Zr on Si's site next to interstitial O in alpha-quartz SiO2 (P3221) (net spin 1 μB at charge -1 and 0 μB at charge -2, in a metastable form at charge -1) was studied in DD-r2SCAN, where its ΔQ (-1/-2) equals 3.49 amu^½ Å and its max. atomic displacement, -1/-2 equals 0.40 Å.